Computed values

r²SCAN, of the electrons alone gives SnBiCsSe3 [P3m1, No. 156] a birefringence of 0.886 and a refractive index of 3.317.
r²SCAN, of the electrons alone, at long wavelengths predicts that NaBiW2O8 [I-4] has a birefringence of 0.062 and a refractive index of 2.130.